Q: What does MACE-MPA-0 (machine-learned potential) give for Ag2PbSnCl6 in R3?
A: The energy of formation is -0.95 eV/atom.